Compound; Space group; Method; Remark; Highest zone-center phonon frequency [cm⁻¹]
LiRh; P-6m2; MACE-MPA-0 (machine-learned potential); without LO-TO splitting; 399